DFT (LDA) gives vacancy-compensated Mg-doped Pca2₁ HfO2, Mg on 6.25% of cation sites and vacancies on 3.12% of O sites ((111) film, -2% biaxial strain, Hf30Mg2O62 SQS cell, single domain, axis 1 = long axis, axis 3 ∥ P (fluorite reference)) (remark: not checked against measurements) a C11 of 421 GPa, a C22 of 411 GPa, a C33 of 410 GPa, a C23 of 150 GPa, a C13 of 146 GPa and a C12 of 182 GPa.

DD-r2SCAN predicts that Rh on Hf's site in HfZrO4 (Pc) (net spin 0 μB at charge -1 and 1 μB at charge -2) (remark: a lower electronic state was found; the host also self-traps holes; such barriers missed their lab check, and real ones can be far lower) has a ΔE_b for hole capture, q = -2 (classical, from potential energy curves along the configuration coordinate) of 1.53 eV and a nonradiative hole capture barrier in the Marcus approximation, charge state -2 before capture of 0.92 eV.

RPBE on r2SCAN geometries predicts that an interstitial beryllium atom (Be_i) in NbN (P-6m2, #187) (remark: not checked against measurements) has an E_sol(Be) vs. bulk Be of 2.11 eV.

r2SCAN ΔSCF on r2SCAN+rVV10 geometries gives a C atom (in a molecule with no bond to the surface; bonded to 3 H and C) of intact adsorbed acetic acid on α-quartz SiO2(0001) with 9.7 geminal silanols per nm² (coverage 0.70 per nm²) (remark: its lab check passed, but had no case like this) an E_B(C 1s) (adsorbate-free surface E_vac = 0, calibrated to one experimental line) of 291.68 eV.

RPBE//rev-vdW-DF2 predicts that TaCl5 on Si-terminated TaSi2(10-12) with 7.9 Cl atoms per nm² preadsorbed (A = 1.53 nm²) (remark: the same calculation in rev-vdW-DF2 missed its lab check on clean surfaces; the surface itself rearranges; the layer rearranges into a lower form than its reference; may include a further rebuilding of the surface; the clean surface was searched harder than the layer; it binds differently on the clean surface) has an E_ads − E_ads(clean surface), positive if weaker of 0.29 eV.

DFT-r2SCAN predicts that P on In's site next to interstitial H in zinc-blende InP (F-43m) (charge +1, atom: In with 4 P at 2.54 to 2.65 Å, 4.1 Å from the defect) has a net Bader charge on In in the ground state of 0.83 e and a change in In Bader charge relative to the perfect crystal of 0.01 e.

rev-vdW-DF2 predicts that the dissociation of adsorbed Si3H8 into adsorbed SiH3SiH2 and SiH3 on Si-terminated NiSi2(111) with 15.6 preadsorbed Ni atoms per nm² (A = 1.15 nm²) (remark: the barrier may be far too high, as the path may not begin at the reactant's lowest pose; the saddle is mainly another motion than the bond's breaking) has a d(Si–Si) at the saddle point for the bond being cleaved of 2.38 Å, a magnitude of the imaginary frequency at the transition state in the rigid-slab approximation of 87 1/cm, a net adsorbate charge at the transition state from Bader analysis of 0.00 e and a ΔE_ZPE‡ for the forward reaction of -0.06 eV.

r2SCAN on r2SCAN+rVV10 geometries predicts that the reaction Nb-O + NH3 → Nb-NH2 + H-O of one molecule with one Nb-O bond in a-Nb2O5 (mean value for 3 representative bonds) (remark: barely checked against measurements; a learned potential made the glass; probably about 0.2 eV too low, to judge by coupled cluster on molecules; the search is unsure in glasses with a metal; at some sites the attacked bond doesn't fully break) has a transition-state energy relative to the gas-phase molecule and pristine glass of 1.81 eV.

r2SCAN+rVV10 predicts that the band of the antisymmetric deformation of CH3 bonded to N (mixed with the umbrella of CH3 bonded to N; the lower in wavenumber of 2 such; 2 modes per cell) at the reacting site after the step SiMe3(NMe2) → SiMe3* + NMe2* on bare GaN(10-10) (1.0 nm² cell) (remark: the product may have lower forms) has a harmonic vibrational frequency (intensity-weighted average) of 1431 1/cm and an ω_harm (D in place of H) of 1038 1/cm.

PBE0-D3(BJ)//ωB97X-D3(BJ) predicts that the gas-phase dissociative ionization e⁻ + SiH3(SMe) → SiH3 + SMe⁺ (rearranged) + 2 e⁻ (remark: not checked against measurements) has a 0 K thermochemical limit for the reaction of 11.48 eV.

rev-vdW-DF2//r2SCAN+rVV10 predicts that the ligand transfer F* + Ga(CH3)3 → CH3* + GaF(CH3)2, which hands CH3 to a top Hf atom (originally bonded to 5 F and 1 O) on amorphous HfO2 with 6.7 F per nm² (1.19 nm² cell) (remark: not checked against measurements; one patch of a glass that a learned potential made; the surface is metastable, as it has a lower form) has an adsorption energy before reaction (negative if bound) of -0.73 eV, a reaction energy at infinite separation of both reactants and products of 0.91 eV, a reaction energy to the adsorbed products, referenced to the separated reactants, excluding desorption of -0.36 eV and a desorption energy of the gaseous reaction product of 1.27 eV.

r2SCAN+rVV10 predicts that perovskite SrZrO3 with 1 Ga for Zr and 1 interstitial H in 8 formula units (lowest arrangement found, stress-free, space group P1, pseudocubic axes a ≤ b ≤ c) (remark: not checked against measurements; includes local shifts around the defects) has a site-averaged Zr polar displacement δ_a of 0.000 Å, a polar displacement parallel to b averaged over zirconium sites of 0.003 Å and a mean polar displacement Δ_Zr along c of 0.022 Å.

DFT-r2SCAN gives an interstitial beryllium atom (Be_i) in NbC (Fm-3m, #225) (remark: not checked against measurements) an E_sol(Be) vs. bulk Be of 2.87 eV.

r2SCAN+rVV10 gives V_O near the interface of amorphous Al2O3 deposited on monolayer MoS2 (layer: amorphous Al2O3, distance from interface 2: 6.3 Å, bonded atoms: 3 Al) (remark: one site in one model; includes a wider rearrangement of the stack; not converged with the cell's size; an unsure charge correction; a lower structure may be missing; the same calculation in HSE06 missed its lab check) an effective U for charge state +1 of -2.50 eV.

rev-vdW-DF2 + harmonic transition-state theory predicts that inward diffusion of P at the Sc-terminated ScSi(010) surface (axes c < a < b, 1.7 P atoms/nm², from its most stable site on the surface to that 2.15 to 4.3 Å deep) (remark: not checked against measurements; run without spin, though it may be magnetic; the saddle leads to a state with a displaced host atom) has a base-10 logarithm of the rate constant in s⁻¹ at 200 °C of -28.1, a base-10 logarithm of the rate constant in s⁻¹ at 300 °C of -21.0 and a base-10 logarithm of the rate constant in s⁻¹ at 400 °C of -16.1.

r2SCAN+rVV10 gives a C atom (bonded to 3 H and N; C-N 1.46 Å) of intact adsorbed SiH2(NMe2)2 on Ru(0001)-(2×2) with 0.25 ML of O in hcp sites (adsorbate coverage of 0.99 per nm²) (remark: at best metastable, as a reacted form is lower; a bond of the surface opens) a smallest bond length d(C–H) of 1.09 Å, a maximum C–H bond length of 1.11 Å and a z − z(top heavy atom of the adsorbate-free surface) of 1.5 Å.

PBE0-D3(BJ)/SMD//B3LYP-D4 predicts that the oxidation of the Ge–Si bond in Ge(SiH3)2(OH)-SiH3 (a cluster model of SiGe) by aqueous H2O2 in the presence of F⁻ (1 mol dm⁻³ preassociated etchant, 3 further water molecules treated explicitly, oxidation in more than one elementary step) (remark: this method missed its lab check) has a G(reactant complex) − G(separated reactants) at 25 °C of 6.5 kJ mol⁻¹, a ΔG of TS1 for Si-F bond formation at 25 °C with respect to the separate reactants of 44.3 kJ mol⁻¹, a G_rel of the first intermediate (uncleaved bond) at 25 °C, referenced to the free reactants of 13.8 kJ mol⁻¹, a G(INT2) − G(separated reactants) at 25 °C (bond cleaved, no new bond in its place) of 23.0 kJ mol⁻¹, a Gibbs energy of the third intermediate relative to the separated reactants, with the bond broken and nothing in its place, 25 °C of 17.9 kJ mol⁻¹ and a G(TS4) − G(separated reactants) for Si-F cleavage at 25 °C of 62.6 kJ mol⁻¹.

r2SCAN-D4/SMD//B3LYP-D4 gives the oxidation of the Si–H bond in the silicon cluster model Si(SiH3)2F–H by ClO⁻ in aqueous solution (3 more waters included explicitly, 1 mol dm⁻³ etchant, oxidation proceeds stepwise) (remark: this method missed its lab check; the change with temperature is unreliable; only the oxidant's O transfer was searched, and its Cl transfer may be much faster) a common logarithm of the transition-state theory (TST) rate per bond per second in 1 molar etchant at 80 °C of 5.9.

r2SCAN + T-matrix and Boltzmann transport predicts that cobalt replacing zinc (Co_Zn) in wurtzite ZnO (P6_3mc, #186) (orientation-averaged, defect charge +1, spin moment 4 μ_B, concentration 1·10²⁰ cm⁻³, neglecting scattering by free electrons and holes) (remark: this method missed its lab check on dopants that give free carriers; the defect's scattering is probably a little low; leaves out scattering by the defect's spin or reorientation; the change in the bonds probably reaches beyond the atoms calculated) has a lattice thermal conductivity at 300 K with a boundary scattering length of 20 nm of 10.3 W m-1 K-1, a lattice thermal conductivity at 300 K with a boundary scattering length of 100 nm of 20.1 W m-1 K-1 and a lattice thermal conductivity at 300 K with a boundary scattering length of 1000 nm of 33.0 W m-1 K-1.

r2SCAN+rVV10 gives (Sr, Nb) co-doped monoclinic Hf0.5Zr0.5O2 (P21/c) with 6.25% Sr and 12.5% Nb on the cation sites (relaxed lattice parameters and positions (zero stress), one Hf13Zr13Nb4Sr2O64 SQS, no configurational averaging) (remark: not checked against measurements) a mean electronic dielectric constant of 4.88.

DFT-r2SCAN gives a Ga atom (neighbours O at 1.85, 1.87 and 1.88 Å; H at 1.60 Å; nearest metal Ga at 3.06 Å; 1.6 Å from the defect) at an O vacancy holding one H (charge +1; as H on metal; the missing O was bonded to 1 In and 2 Ga; nearest metals Ga at 1.8 Å, Ga at 1.9 Å, In at 2.1 Å, Ga at 3.0 Å and Ga at 3.3 Å) in amorphous oxide of In and Ga in the atomic ratio 1:2 (remark: not checked against measurements; a learned potential made the glass; without the cell's charged background, about 0.2 eV higher per unit of positive charge; with the core hole its sign may differ) a Ga 1s binding energy shift in the initial-state approximation, relative to the Ga mean in the pristine film of 0.47 eV and a Ga 1s binding energy shift without final-state effects, relative to the same atom in the absence of the defect of 0.42 eV.

optB86b-vdW predicts that a bilayer of PtSSe (S-Pt-Se from the bottom) in AbC AcB stacking (sites lettered from the bottom, anions in capitals) (remark: not checked against measurements) has a Δφ (electrostatic potential in vacuum, above minus below) of 1265.5 mV, a frequency of the shearing vibration between rigid layers of 18.0 1/cm and a layer-breathing mode (LBM) frequency for rigid layers of 28.2 1/cm.

RPBE ΔSCF on r2SCAN+rVV10 geometries predicts that an N atom (in C2H6N; bonded to 2 C, and to 2 Mo of the surface) of reacted W(NtBu)2(NMe2)2 (split into C10H24N3W (on Mo) and C2H6N (on Mo)) on bare (110)-oriented molybdenum surface (adsorbate coverage of 0.65 per nm²) (remark: not checked against measurements; other products may be lower) has a core-level N 1s binding-energy shift (relative to N bonded to 2 C and W in gaseous W(NtBu)2(NMe2)2, after adding the adsorbate-free surface's work function) of -0.29 eV.

B2GP-PLYP-D3(BJ)//ωB97X-D3(BJ) gives the gas-phase ion-pair formation e⁻ + Hf(OMe)4(thf) → Hf(OMe)4⁻ + THF⁺ + e⁻ (thf: tetrahydrofuran) (remark: not checked against measurements) a 0 K thermochemical limit for the reaction of 10.76 eV.